At the HSE06 (relaxed in HSE06) level, interstitial O in amorphous InGaZnO4 (cooled at 3 K/ps) (at a site where it rests at charge 0 as a peroxide ion, with O bonded to Zn at 2.05 Å, In at 2.24 Å, In at 2.26 Å, and O bonded to In at 2.13 Å, In at 2.17 Å) (remark: a learned potential made the glass; not checked against measurements, and a related check on crystals missed; one site in one model; includes a lasting rearrangement of the glass) shows a transition level below conduction band (0/-1) of 0.45 eV, a transition level below conduction band (-1/-2) of 1.48 eV, a transition level above valence band (0/-2) of 1.73 eV, a transition level above valence band (0/-1) of 2.25 eV and a transition level above valence band (-1/-2) of 1.21 eV.